| compound | symmetry | method | electronic DOS in a window of about ±0.2 eV centered on the Fermi energy [states/eV per atom] |
|---|---|---|---|
| MgNb$_{2}$ | No. 194 | DFT-PBE | 0.729 |